First-principles data

tetragonal LaZrCo₂ (space group No. 123) was studied in HSE12s, where its cell volume per atom equals 18.6 Å3/atom. Within r2SCAN meta-GGA, ZrZnSn2 (space group P4/mmm) (remark: without LO-TO splitting) is found to have a highest Γ-point phonon frequency of 181 cm^-1.